Computed values

According to DFT-r2SCAN, Ti4ZnAl4 (I4/mmm) has a ρλ along the worst axis of 26.0 ×10⁻¹⁶ Ω m². At the DFT-r2SCAN level, BaCa2(AsO4)2 (R-3) shows an electron DOS effective mass of 0.46 m_e, a 300 K effective density of conduction-band states NC of 7.8e+18 cm⁻³, an energy offset of the second conduction band from the first of 1.22 eV, a valence-band hole effective mass of 7.8 m_e, a hole density-of-states effective mass of 13 m_e and a hole effective density of states (Nv) at 300 K of 1.2e+21 cm⁻³.